{"compound": "GaSeCl", "space_group": "Pmmn", "method": "HSE06+D3", "theoretical band gap [eV]": 1.26}
{"compound": "C6H14N4O4S2", "space_group": "P-1", "system": "at 1 GPa", "method": "DFT-LDA", "theoretical band gap [eV]": 2.25}
{"compound": "As4Se2S3", "space_group": "C2/c", "system": "-2.4% uniaxial strain along [100]", "method": "revPBE0", "theoretical band gap [eV]": 1.99}
{"compound": "Co3CuAl2", "space_group": "P3m1", "system": "at 3 GPa", "method": "DFT (PBEsol)", "theoretical band gap [eV]": 0.00}
{"compound": "ZnGa2SnO6", "space_group": "R3", "system": "+2% uniaxial strain along [11-20]", "method": "HSE06 hybrid DFT", "theoretical band gap [eV]": 3.64}
{"compound": "Zr2Ti4GeAs2", "space_group": "Amm2", "system": "at 4.5 GPa", "method": "BEEF-vdW", "theoretical band gap [eV]": 0.00}
{"compound": "VAg", "space_group": "P21/m", "method": "DFT (PBEsol)", "theoretical band gap [eV]": 0.00}
{"compound": "strontium pyroborate (Sr2B2O5)", "space_group": "Immm", "method": "HSE06 hybrid DFT", "theoretical band gap [eV]": 4.85}
{"compound": "Al5MoRh4", "space_group": "P4/mmm", "method": "LDA (VWN)", "theoretical band gap [eV]": 0.00}
{"compound": "ScNiZnAl", "space_group": "F-43m", "method": "r2SCAN+rVV10", "theoretical band gap [eV]": 0.00}
{"compound": "La4AgS7", "space_group": "C2/m", "method": "r2SCAN meta-GGA", "theoretical band gap [eV]": 0.00}
{"compound": "Mg2SeS", "space_group": "P-4m2", "system": "-2% uniaxial strain along [100]", "method": "HSE06 hybrid DFT", "theoretical band gap [eV]": 3.76}